DFT results

r2SCAN+rVV10 predicts that wurtzite Al0.75Sc0.25N with Ca on 6.25% of the cation sites and compensating vacancies on 2.08% of the N sites (stress-free, one quasi-random Al33Sc12Ca3N47 cell) has a piezoelectrically stiffened longitudinal sound velocity along the c axis of 8.87 km s⁻¹.